## HfZr2B6 [P6/mmm]
PBEsol results
calculated band gap: 0.0 eV

## LaAuAsH [P3m1]
DD-r2SCANH results
calculated band gap: 0.9 eV

## Ga4Ge2TeSe [I-4]
HSE06 results
volumetric mass density: 5.157 g/cm³
average nearest-neighbor distance: 2.492 Å
cell parameter a: 5.868 Å
lattice constant c: 11.80 Å
mean nearest-neighbour (NN) distance of tellurium for a coordination number of 4: 2.718 Å
mean nearest-neighbour (NN) distance of selenium for a coordination number of 4: 2.598 Å

## Sn2GeSi5 [P-42m], [110] axis strained by +4.5%, remaining dimensions unchanged
HSE06 results
calculated smallest direct gap: 0.535 eV

## Ba2CuO2F2 [I4/mmm]
optB86b-vdW+U results
density of states within about 0.2 eV of the Fermi energy: 0.105 states/eV per atom

## MgTaCu2 [Fm-3m]
PET-OMAD-S (machine-learned potential) results
Voigt–Reuss–Hill shear modulus: 57.76 GPa
aggregate Young's modulus Y (VRH): 151.6 GPa
elastic modulus C11: 176.4 GPa
elastic modulus C12: 113.5 GPa
elastic modulus C44: 86.72 GPa
ν_VRH: 0.312

## Sc2InAlN4 [P4mm]
PBEsol results
remark: doubtful: two programs disagree under PBEsol
lowest Γ-point phonon frequency excluding acoustic modes (imaginary reported as negative): -92.26 cm⁻¹

## TiNiGa [P-62m]
LDA results
remark: doubtful: it includes the strain energy of another functional's geometry
ΔHf: -0.6 eV atom⁻¹